DFT results

crystal, system, method, remark, ΔE‡ from the separately adsorbed reactants [eV]
the reaction Ir(hfac)(CO)2* + O* → Ir(CO)2* + CF3C(O)2CHC(CF3)O* on Ir(100), hfac: hexafluoroacetylacetonate, RPBE//rev-vdW-DF2, "only an estimate, as no saddle converged", 1.62